We ran DFT (r2SCAN) on Y2Zr2N3 (C2/m) and found that its density ρ is 6.24 g/cm³, its E_hull (compound itself excluded from the hull) is 90 meV/atom, its cohesive energy is 6.48 eV per atom and its DOS at the Fermi level is 0.39 per eV per atom.